r2SCAN meta-GGA run on La3Pd13B2 (P6/mmm) finished: C11 = 218 GPa, C12 = 110 GPa, C13 = 88.7 GPa, C33 = 244 GPa, C44 = 40.7 GPa
r2SCAN+rVV10 run on C₁₉H₁₃IN₂O₂ (P2₁, No. 4) finished: electric field gradient V_zz at I = 114 ×10²¹ V/m², I quadrupolar asymmetry parameter η_Q = 0.15, magnitude of the I quadrupole coupling constant = 1905 MHz, maximum iodine nuclear quadrupole resonance (NQR) frequency = 569 MHz
r2SCAN meta-GGA run on In5 Zr1 (Cm, No. 8) finished: ε′(633 nm) = -14, Im(ε) at 633 nm = 38
HSE06 hybrid DFT run on Ag2 F8 Rb1 Zn1 (P-1, No. 2) finished: computed bandgap E_g for a single spin orientation = 3.28 eV